Simulation summary

binary-encounter-Bethe (BEB) theory on G0W0 levels//ωB97X-D3(BJ) gives gaseous IrH(PF3)3 (name: hydridotris(trifluorophosphine)iridium) (remark: not checked against measurements) an electron-impact TICS at 70 eV of 23.5 Å², an electron-impact TICS at 100 eV of 24.4 Å², an electron-impact TICS at 200 eV of 21.5 Å², an electron-impact TICS at 500 eV of 13.8 Å² and an electron-impact TICS at 1000 eV of 8.67 Å².
DFT-LDA predicts that CaTiO3 (perovskite, 8 f.u.) with Er-for-Ti substitution (×2) and O vacancy (×1) (stress-free P1 cell, most stable ordering found, pseudocubic frame with a ≤ b ≤ c) (remark: the same calculation in PBEsol on the r2SCAN+rVV10 structure missed its lab check) has an optical relative permittivity parallel to a of 5.11, a high-frequency dielectric constant along b of 5.14 and an electronic (ion-clamped) permittivity along c of 4.86.
LAK on r2SCAN geometries gives an O atom (bonded to 1 In and 2 Ga; 3.63 Å from the defect) at interstitial H (charge -1; as a hydroxyl; nearest metals Zn at 2.6 Å, In at 2.7 Å, Ga at 3.4 Å, Ga at 3.5 Å and Zn at 3.6 Å) in a-InGaZnO4 (low density, 5.24 g/cc) (remark: such values missed their lab check; a learned potential made the glass; metals trap two of the electrons, and in HSE06 such forms are almost never as stable as charge +1; includes a lasting rearrangement of the glass) a C_Q (e²qQ/h) of ¹⁷O of 4.37 MHz.
r2SCAN+rVV10 predicts that a shorted capacitor of polar (Pca21) Hf0.5Zr0.5O2 (001) between Ti-ended TiN(111) electrodes (8 cation planes thick, ordered alloy, rock-salt TiN strained to fit the film, abrupt single-domain model, polarization counted from cubic fluorite, with Pt in place of the metal of the electrode's first plane at its top interface, polarized toward the top interface, at the interface that the polarization points away from) (remark: not checked against measurements; an electrode reconstructed) has an interfacial O–Ti contact density (O in the film, Ti in the electrode) of 22.7 per nm², a shortest distance from a film oxygen atom to an electrode titanium atom of 2.06 angstrom, a mean separation of film O and electrode Ti atoms in contact across the interface of 2.15 angstrom, an interfacial Zr–Ti contact density (Zr in the film, Ti in the electrode) of 12.6 per nm², a shortest distance from a film zirconium atom to an electrode titanium atom of 2.97 angstrom and a mean separation of film Zr and electrode Ti atoms in contact across the interface of 3.45 angstrom.
r2SCAN meta-GGA predicts that an O atom (bonded to 2 In, 1 Ga and 1 Zn at 1.90 to 2.30 Å) in non-crystalline In–Ga–Zn oxide with [In]:[Ga]:[Zn] = 3:1:1 (sample 5, generated by quenching, no defect introduced) (remark: such values missed their lab check; a learned potential made the glass; the sign means little, as η is near 1) has a C_Q (e²qQ/h) of ¹⁷O of -2.29 MHz and an EFG asymmetry parameter η of 0.91.
rev-vdW-DF2 gives the band of the O-H stretch of hydrogen-bonded OH bonded to Hf and Si (one mode per cell) at the reacting site after the step O-H* + HfI4 → O-HfI3* + HI on α-cristobalite SiO2(101) with 4.9 single silanols per nm² (1.6 nm² cell) (remark: not checked against measurements; the product may have lower forms) an infrared band strength per cell for out-of-plane polarisation of 0.9 km/mol.
HSE06+D3(BJ) gives V_W in the near-interface region of amorphous HfO2 on a WS2 monolayer (3.1 Å into the 2D WS2 monolayer from interface 2, 6 S nearest neighbours) (remark: one site in one model; the carrier is trapped on other atoms nearby; this method missed its lab check) a Fermi contact coupling of 183W at the atom carrying the most spin, charge state -3 of -11.3 MHz.
transition-state theory on ωB97M-V//r2SCAN+rVV10 predicts that the ligand transfer F* + Ga(CH3)3 → CH3* + GaF(CH3)2, which hands CH3 to a top Hf atom (originally bonded to 5 F and 1 O) on amorphous HfO2 with 6.7×10¹⁴ F atoms/cm² (1.19 nm² supercell) (remark: r2SCAN+rVV10 missed its lab check on barriers; a higher saddle may lie on the way; a lower path may exist; one patch of a glass that a learned potential made; the barrier may be largely the molecule's release from another site; the products lie above the transition state; the saddle may be that of another motion; the surface is metastable, as it has a lower form) has a log10(rate/s⁻¹) per free site, from the gas at 1 Torr and 150 °C of -7.7, a log10(rate/s⁻¹) per free site, from the gas at 1 Torr and 250 °C of -6.2, a log10(rate/s⁻¹) per free site, from the gas at 1 Torr and 350 °C of -5.1, a log10 of the rate constant (s⁻¹) from the adsorbed state at 150 °C of -4.3, a log10 of the rate constant (s⁻¹) from the adsorbed state at 250 °C of -0.8 and a log10 of the rate constant (s⁻¹) from the adsorbed state at 350 °C of 1.6.
transition-state theory on PBEsol with r2SCAN+rVV10's prefactor predicts that a single Al adatom on Ag(111) under 3% of biaxial compression (remark: not checked against measurements; only a scale, as the barrier is under 3 kT) has a single-path hopping rate in the most favorable direction at 25 °C of 1.9e+11 s⁻¹, a single-path hopping rate in the most favorable direction at 100 °C of 3.2e+11 s⁻¹, a single-path hopping rate in the most favorable direction at 250 °C of 5.7e+11 s⁻¹ and a single-path hopping rate in the most favorable direction at 400 °C of 7.9e+11 s⁻¹.
rev-vdW-DF2 predicts that Si2Cl6 on the Si-terminated (110) surface of Mo3Si precovered with 5.9 Br/nm² (supercell area of 1.35 nm²) (remark: this method missed its lab check on clean surfaces) has an Ead (negative = bound) of -0.40 eV.
LAK on r2SCAN geometries gives an O atom (bonded to 2 Ga and 1 Zn; to 3 Ga and 1 Zn without the defect; 3.20 Å from the defect) at an O vacancy with one H 2.5 Å away (charge -1; as H on metal; the missing O was bonded to 2 In, 1 Ga and 1 Zn; the metals nearest to the vacant site are In at 1.8 Å, In at 1.9 Å, Ga at 2.3 Å, Zn at 2.5 Å and Zn at 3.7 Å) in non-crystalline In–Ga–Zn oxide with [In]:[Ga]:[Zn] = 1:3:2 (remark: such values missed their lab check; a learned potential made the glass; metals trap two of the electrons, and in HSE06 such forms are almost never as stable as charge +1) a C_Q (e²qQ/h) of ¹⁷O of -3.87 MHz.
rev-vdW-DF2 predicts that the reaction Co(Me-amd)2* + H* → Co(Me-amd)* + HMe-amd* on Co(0001) (HMe-amd: N,N'-dimethylacetamidine, Me-amd: N,N'-dimethylacetamidinate) (remark: this method puts whole depositions too far uphill) has a ΔrE for separately adsorbed species of 0.54 eV.
harmonic transition-state theory on r2SCAN+rVV10//rev-vdW-DF2 gives the reaction ScCp2Cl* + H* → ScCpCl* + CpH* on Al/Sc-terminated Al3Sc(111) precovered with 10.3 H per nm² (supercell area of 2.03 nm²) (remark: the same calculation in rev-vdW-DF2 missed its lab check on clean surfaces' barriers; only an estimate, as no saddle converged; may be too fast, as any rise to the separated fragments isn't counted) a log10 of the forward rate constant in s⁻¹ at 200 °C, per site at unit coverages of -3.5, a log10 of the forward rate constant in s⁻¹ at 300 °C, per site at unit coverages of -0.7 and a log10 of the forward rate constant in s⁻¹ at 400 °C, per site at unit coverages of 1.3.
LAK on r2SCAN geometries predicts that an O atom (bonded to 2 In and 2 Zn; 3.81 Å from the defect) at an O vacancy with one H 2.9 Å away (charge -1; as H on metal; the missing O was bonded to 1 In and 3 Zn; the metals nearest to the vacant site are Zn at 1.5 Å, Zn at 1.6 Å, Zn at 1.9 Å, In at 2.7 Å and In at 2.9 Å) in a-In-Zn-O (cation ratio In:Zn = 1:2) (remark: such values missed their lab check; a learned potential made the glass; metals trap two of the electrons, and in HSE06 such forms are almost never as stable as charge +1) has a C_Q (e²qQ/h) of ¹⁷O of -2.41 MHz.
r2SCAN meta-GGA predicts that Nb migration by the interstitial mechanism in NiSi (Pnma) (axes b < a < c) (remark: not checked against measurements) has an energy cost of the true interstitial over the most stable form, where it replaces a host atom on its site of 1.37 eV.
BEEF-vdW on rescaled rev-vdW-DF2 geometries gives Ta in place of one Si atom 5.3 Å below the Si-terminated ZrSi2(021) surface (axes c < a < b, Ta relaxes off the site) (remark: the same calculation in rev-vdW-DF2 missed its lab check on pure metals) a ΔE_sub (Ta from Ta(s), Si to Si(s)) of 2.76 eV.